PBEsol on rescaled r2SCAN geometries predicts that a free-standing 1.07 nm thick (0001) film of Ru [P63/mmc] (5 atomic layers, with 7.9 Cl atoms/nm² adsorbed in an ordered layer on the top face, 300 K, current along [1-100]) (remark: not checked against measurements; the adsorbed atoms are so close that they probably repel and overlap) has a width-normalized ballistic conductance of 20.0 G₀/nm, an area-specific ballistic conductance G_bal/A of 1.46 ×10¹⁵ S/m², a per-area ballistic conductance ratio (G/A)/(G/A)_bulk of 1.03, a σ/σ_bulk (same constant τ) of 0.762 and a fraction of the adsorbate-free film's ballistic conductance along the same lattice direction of 0.819.